DFT results

Q: What does r2SCAN+U give for Mn2VSbO6 (P21/c)?
A: The calculated band gap is 1.58 eV.

Q: What does r2SCAN with HSE06 band edges give for a vacancy on the O sublattice in triclinic HfTi$_3$O$_8$ (#2) (on the 2i (0.42, 0.63, 0.65) site) (remark: further charges may be stable)?
A: The zero phonon line (hole capture at charge +1) is 3.16 eV, the relaxation energy (hole capture at charge +1) is 0.40 eV, the mean phonon energy (hole capture at charge +1) is 72 meV, the lower bound on the Huang Rhys factor (hole capture at charge +1) is 5.5, the classical barrier to nonradiative capture (hole capture at charge +1) is 4.75 eV and the emission peak if radiative (hole capture at charge +1) is 2.76 eV.

Q: What does r2SCAN with HSE06 band edges give for a Co-on-Cu substitution in chalcopyrite CuGaS$_2$ (growth conditions giving the lowest defect formation energy)?
A: The formation energy with Fermi level in mid gap is 0.25 eV.

Task: estimate the r2SCAN meta-GGA result for FeSi-type OsSi (110) (#198) (Si-terminated, with OsSi beneath).
Answer: surface energy 2.42 J/m²

Task: estimate the r2SCAN meta-GGA result for the (10-10) surface of AlB2-type MgB2 (P6/mmm) (ending in Mg over B).
Answer: work function 3.77 eV

Q: What does r2SCAN meta-GGA give for a neutral B vacancy in Rh2B (Pnma) (B-rich)?
A: The defect formation energy is 1.76 eV.

Q: What does r2SCAN+rVV10 give for monoclinic RbVP$_2$S$_7$ (001) (#5) (terminated by half a layer of Rb, with S beneath)?
A: The moment within spheres of topmost atoms (V) is 1.69 μB.

Task: estimate the r2SCAN meta-GGA result for a neutral vacancy on the As sublattice in cubic Ga$_8$As$_7$P (#216) (under As-rich growth conditions, 4a site at x = 0, y = 0, z = 0).
Answer: defect formation energy 3.86 eV

Q: What does r2SCAN with HSE06 band edges give for C on Sb's site in TmPtSb (F-43m) (remark: 4f levels left out)?
A: The transition level above valence band (0/-1) is 0.01 eV and the transition level below conduction band (0/-1) is 0.60 eV.

Q: What does r2SCAN+U give for the (001) surface of BaCo3O6 (C2/m) (ending in half a plane of Ba over 3 O)?
A: The surface energy is 1.06 J/m².

Task: estimate the r2SCAN meta-GGA result for monoclinic Sr$_5$Si$_2$N$_6$ (110) (#15) (N-terminated, with Sr beneath, from the bulk band edges).
Answer: ionization potential 2.28 eV

Task: estimate the r2SCAN meta-GGA result for WC-type ZrSe (P-6m2).
Answer: energy of formation -1.55 eV per atom

Task: estimate the HSE06 hybrid DFT result for a random alloy of La0.208Lu1.792O3 (Ia-3).
Answer: calculated band gap 5.22 eV

Q: What does r2SCAN meta-GGA give for trigonal Mg$_2$Rh$_3$Te (0001) (#164) (terminated by half a layer of Te, with Rh beneath)?
A: The moment within spheres of topmost atoms (Rh) is 0.00 μB.

Q: What does r2SCAN+rVV10 give for GdAlCl6 (C2)?
A: The calculated layer band gap is 4.16 eV and the calculated layer least direct gap within one spin is 4.25 eV.

Q: What does PBE0 give for the Si–Sr complex (Si$_{Hf}$–Sr$_{Hf}$) in monoclinic HfZrO$_4$ (#7) (alloy with ordered site occupancy)?
A: The binding energy (positive if they attract) (Si_Hf(0) + Sr_Hf(-2) → Si_Hf–Sr_Hf(-2)) is 0.81 eV.